Simulation summary

compound; symmetry; system; theory; remark; result
molybdenum; Im-3m, cubic; substitutional Ni impurity (Ni_Mo), 108-site supercell; r2SCAN meta-GGA; -; magnetic moment of Ni 0.00 μB
layered hexagonal GaN doped with 8.33 cat% In, held flat; -; clamped to the wurtzite phase's (0001) plane at 0% biaxial strain, one quasi-random Ga44In4N48 cell; r2SCAN meta-GGA; not checked against measurements; "lattice constant a 3.214 Å; lattice constant c 5.202 Å"
the aqueous cleavage of the Ge-O bond of GeF3-OSiH3 (a cluster model of SiGe's oxide) by acid hydrolysis with H3O⁺; -; 3 further explicit waters, etchant at 1 mol/L, associative path; ωB97M-V/C-PCM//B3LYP-D4; this method missed its lab check; "Gibbs energy of the fifth transition state relative to the separated reactants (Ge-O breaks, 25 °C) 56.0 kJ/mol; Gibbs energy of the product complex relative to the separated reactants (25 °C) 5.7 kJ/mol"
wurtzite AlN; P63mc; Be on Al's site next to Hf on Al's site, in its lowest form at each charge; HSE06 hybrid DFT; not checked against measurements; "lowest principal value of the elastic dipole (positive if it expands the crystal) (charge 0) -0.9 eV; middle principal value of the elastic dipole (positive if it expands the crystal) (charge 0) 6.6 eV; highest principal value of the elastic dipole (positive if it expands the crystal) (charge 0) 7.0 eV"
amorphous oxide with a metal composition of In:Ga:Zn = 3:2:1; -; "O atom (bonded to 4 In; 2.54 Å from the defect) at an O vacancy (charge +2; the missing O was bonded to 4 In; nearest metals In at 2.3 Å, In at 2.5 Å, In at 2.6 Å, In at 2.9 Å and In at 3.2 Å)"; LAK on r²SCAN geometries; "such values missed their lab check; a learned potential made the glass"; quadrupole coupling C_Q of ¹⁷O -1.07 MHz
reaction Al(iPr-amd)I2* → AlI2* + iPr-amd* on Al/Cu-terminated η2-CuAl(001) (axes b < c < a); -; iPr-amd: N,N'-diisopropylacetamidinate; optB88-vdW//rev-vdW-DF2; this method puts whole depositions too far uphill; reaction energy (each species adsorbed separately) -0.12 eV
S3SeZn4; P-43m, cubic; substitutional B impurity at the S site (B_S), an ordered alloy; r2SCAN meta-GGA; "the spin is unsure; this charge state isn't settled"; "local moment on the B atom (charge 0, in its PAW sphere) 0.28 μB; local moment on the B atom (charge -2, in its PAW sphere) 0.26 μB"
Al-site Ge at the [1-10] symmetric tilt Σ3 (112) grain boundary in CsCl-type RhAl; -; substituting on the most compressed Al site, one solute atom per 0.87 nm²; r2SCAN meta-GGA; not checked against measurements; segregation energy from a substitutional site in bulk RhAl (negative if bound) -0.27 eV
product complex of the gas-phase ligand exchange Rh(acac)(cod) + SiH(CH3)3 → RhH(cod) + Si(CH3)3(OC(CH3)(CHC(CH3)(O))); -; "singlet; acac: acetylacetonate, cod: 1,5-cyclooctadiene"; ωB97X-D3(BJ); -; "Rh-O distance (bond that the reaction breaks) 2.92 Å; Rh-O Mayer bond order (bond that the reaction breaks) 0.09; Si-H distance (bond that the reaction breaks) 3.35 Å; Si-H Mayer bond order (bond that the reaction breaks) 0.00; Rh-H distance (bond that the reaction forms) 1.57 Å; Rh-H Mayer bond order (bond that the reaction forms) 0.83"
monoclinic ZrO2; P21/c; F on O's site next to N on O's site, charge -1, spin 1/2, on the O site with 4 Zr at a mean 2.21 Å and the O site with 3 Zr at a mean 2.09 Å, about C1 symmetry, nucleus: Zr with 6 O at 2.10 to 2.30 Å and 1 F at 2.18 Å, with the most spin; r²SCAN on HSE06 geometries; -; net spin on the atom (in its Voronoi cell) 0.283 electrons
bare cubic TaN(100), distorted; -; O atom (bonded to C and Si, and to Ta of the surface) of intact adsorbed SiMe3(OMe), coverage 0.65 per nm²; RPBE ΔSCF on r²SCAN+rVV10 geometries; "not checked against measurements; the thin slab distorts; the surface is metastable, as it has a lower form; the slab is probably too thin, so it may be 0.4 eV off; at best metastable, as a reacted form is lower; the hole is probably overscreened in this small cell"; core-level O 1s binding-energy shift (relative to O bonded to C and Si in gaseous SiMe3(OMe), after adding the adsorbate-free surface's work function) -0.30 eV
an As vacancy with added O near the interface of Al2O3 on As-terminated In0.5Ga0.5As(001); -; 1.1 Å into the In0.5Ga0.5As from interface 1, the upper As-terminated (001) face of In0.5Ga0.5As against Al2O3; HSE06 hybrid DFT; one site in one model; "net spin moment (charge state 0) 1 μB; length of the O atom's shortest bond, to Al (charge state 0) 1.699 Å; intrinsic atomic orbital (IAO) charge of the O atom (charge state 0) -0.91 e; largest Hirshfeld spin of one atom, on Ga (charge state 0) 0.38 μB"
hydroxylated m-HfO2(-111) (2.3 terminal OH nm⁻², 2.3 bridging OH nm⁻²); -; "reaction O-SiH2(NEt2)* + H2O → O-SiH2(OH)* + HNEt2 (co-reactant's ligand exchange; following O-H* + SiH2(NEt2)2 → O-SiH2(NEt2)* + HNEt2; the grafted Si is bonded to one O of the surface), 1.31 nm² cell"; transition-state theory on ωB97M-V//r²SCAN+rVV10; "r2SCAN+rVV10 missed its lab check on barriers; a higher saddle may lie on the way; the barrier may be largely the molecule's release from another site"; "log10 of the rate of crossing the barrier in s⁻¹ (from the gas at 1 Torr, per free site, 300 °C) 4.8; log10 of the rate of crossing the barrier in s⁻¹ (from the gas at 1 Torr, per free site, 400 °C) 4.3; log10 of the rate constant of crossing the barrier in s⁻¹ (from the adsorbed state, 100 °C) 1.7; log10 of the rate constant of crossing the barrier in s⁻¹ (from the adsorbed state, 200 °C) 4.2; log10 of the rate constant of crossing the barrier in s⁻¹ (from the adsorbed state, 300 °C) 5.8; log10 of the rate constant of crossing the barrier in s⁻¹ (from the adsorbed state, 400 °C) 6.9"
V_O near the a-SiO2/1L-MoS2 interface; -; 6.1 Å into the amorphous SiO2 from interface 1, at a site bonded to 2 Si; r²SCAN+rVV10; "one site in one model; the same calculation in HSE06 missed its lab check"; transition level above valence band of monolayer MoS2 (+2/0) 0.06 eV
EtOH adsorbed on Ge(111), with one Cl on each top Ge atom; -; coverage 0.80 per nm², intact; r²SCAN+rVV10; not checked against measurements; adsorption energy (negative if bound) -0.24 eV
initially clean Nb(110) after adsorption of 6.5 F atoms per nm²; -; reaction 1/2 F2(g) → F(surface), 0.92 nm² cell; rev-vdW-DF2//r²SCAN+rVV10; r2SCAN+rVV10 missed its lab check; "mean reaction energy (from zero up to this coverage) -4.79 eV; mean reaction energy (from 4.3 per nm² up to this coverage) -4.83 eV"
zinc-blende aluminium arsenide; -; substitutional vanadium impurity at the Al site, in its lowest form at each charge; DD-r²SCAN; not checked against measurements; "relaxation volume (charge 0) 2.6 Å³; slope of the formation energy with tensile biaxial strain in the (001) plane (charge 0) -13 meV/%; slope of the formation energy with tensile strain under uniaxial stress along [110] (charge 0) -7 meV/%"
H-terminated Si(110) (one H per surface Si atom); -; etch step (*Si)(*SiH)2Si• + XeF2(g) → (*Si)(*SiH)2SiF + XeF(g) (the dangling bond taking F from XeF2), 1.25 nm² cell; rev-vdW-DF2//r²SCAN+rVV10; "r2SCAN+rVV10 missed its lab check on barriers; a barrierless path may exist; semilocal DFT tends to lower or remove radicals' barriers"; "activation barrier (from the adsorbed state) -0.04 eV; transition-state energy (relative to the separated reactants) -0.36 eV"
Si at the Σ13 symmetric tilt grain boundary of fcc Cu with boundary plane (431) and tilt axis [-111]; -; substituting for Cu 1.2 Å from the boundary plane, one solute atom per 0.98 nm²; r2SCAN meta-GGA; this method missed its lab check; segregation energy from a substitutional site in bulk Cu (negative if bound) -0.19 eV
Al6Re; Cmcm; 0.2 at.% excess Al; RPBE + dilute-defect thermodynamics; "the same calculation in r2SCAN missed its lab check on diffusion in compounds; a lower path may exist"; effective activation energy at 300 °C of diffusion by the Re interstitial, formation plus migration (along b) 5.04 eV
transition state of the gas-phase abstraction Cu(P(CH3)3)Cp + NH2 → Cu(P(CH2)(CH3)2)Cp + NH3; -; doublet path; ωB97X-D3(BJ); -; "C-H distance (breaking bond) 1.51 Å; C-H Mayer bond order (breaking bond) 0.50; N-H distance (forming bond) 1.25 Å; N-H Mayer bond order (forming bond) 0.49"
rutile germanium(IV) oxide; -; vacancy-Ga pair (V_O–Ga_Ge), in its lowest form at each charge; r2SCAN meta-GGA; "its two charges lie on unlike sites or axes; not checked against measurements"; "transition level above valence band (+1/-1) 2.01 eV; pressure coefficient of the transition level's height above the valence band (+1/-1) 1 meV/GPa; pressure coefficient of the transition level's depth below the conduction band (+1/-1) 50 meV/GPa"
zinc blende GaN co-doped with 37.5% Zn and 12.5% W on the cation sites; -; stress-free, one quasi-random Ga24Zn18W6N48 cell; HSE06 on r²SCAN+rVV10 geometries; this method missed its lab check; theoretical band gap (counting any defect levels) 1.4 eV
gaseous ReMe4; -; name: tetramethylrhenium; G0W0@ωB97X-D3(BJ)//ωB97X-D3(BJ); not checked against measurements; "binding energy of occupied level 7 (counted from the highest, with levels of like energy grouped) 11.4 eV; binding energy of occupied level 8 (counted from the highest, with levels of like energy grouped) 13.5 eV; binding energy of occupied level 9 (counted from the highest, with levels of like energy grouped) 14.0 eV; binding energy of occupied level 10 (counted from the highest, with levels of like energy grouped) 21.6 eV"